Computed values

Q: What does DD-PBE0 on HSE06 geometries give for Ge on Si's site next to interstitial Cu in α-quartz SiO2 (space group P3221) (charge 0, spin 1/2, about C1 symmetry) (remark: this charge is never the stable one)?
A: The net unpaired spin on all copper atoms combined is 0.29 electrons, the net unpaired spin on all germanium atoms combined is 0.28 electrons, the net unpaired spin on all oxygen atoms combined is 0.42 electrons and the net unpaired spin on all silicon atoms combined is 0.01 electrons.